Simulation summary

rhombohedral InGaNAs (space group R3m), As_In^×, 28-atom cell by PBE -> N(E) within ~0.4 eV of EF 0.095 states/eV per atom
monoclinic Co2PtPdSi4 (space group Pm) by PBE -> N(E) within ~0.4 eV of EF 0.274 states/eV per atom
Pb2SnTiO6 (space group P4mm), neutral Pb vacancy, 40-atom cell, from the pure elements by r2SCAN+SOC (remark: doubtful: it includes the strain energy of another functional's geometry) -> defect formation energy 4.55 eV
Bi2OS2, P_S (1-fold site) in a sheet, 12.5% P by r2SCAN -> computed largest spacing between adjacent energy levels near the Fermi level 0.991 eV, computed HOMO-LUMO gap 0.000 eV
Ta2VB6 (space group R-3m), neutral V vacancy, 36-atom cell by PBE -> N(E) within ~0.4 eV of EF 0.336 states/eV per atom
rhombohedral Pt4BiSb7 (space group R3) by PET-OMat-S (machine-learned potential) -> Hill shear modulus 48.20 GPa, VRH-averaged elastic modulus E 124.8 GPa, highest Gamma-point phonon wavenumber of the calculated cell 181.1 1/cm, energy of mixing ΔE_mix (reference states: PtBi2 and PtSb2, both in space group Pa-3) 6.330 meV atom⁻¹, isotropic Poisson ratio (VRH) 0.295, longitudinal wave velocity of the polycrystalline aggregate 3.933 km/s
cubic BaSrNiWO6 (space group F-43m) by r2SCAN -> net magnetic moment μ 0.20 μB/atom
monoclinic PtPdSe4(001) slab (space group P2_1/c), 5.9 Å film by PBEsol -> VBM depth below vacuum 5.19 eV
TaSn2S5Te, two-dimensional crystal by PBE (remark: doubtful) -> work function φ 5.36 eV
GaAlPN (space group I212121) by WC -> atomic volume 15.2 A^3/atom
TaSi2 (space group P3212), As substituting for Si, 1 in 18 by r2SCAN -> N(E) within ~0.4 eV of EF 0.282 states/eV per atom
tetragonal SnSiO4(100) slab (space group P-42_1m), 6.8 Å film by MACE-MPA-0+D3(BJ) (machine-learned potential) -> γ_surf 1.27 J/m²